First-principles data

At the BEEF-vdW level, Ge substituting for Si in PtNiSi [P4/nmm] (1 in 8) shows a substitution energy of 0.81 eV.
At the optB86b-vdW level, a substitutional Sn impurity at the Nb site ($\mathrm{Sn_{Nb}}$) in NbTa$_4$TiC$_6$ [Pmm2] (1 out of 4) (remark: doubtful: it includes the strain energy of another functional's geometry) shows a substitution energy of 5.29 eV.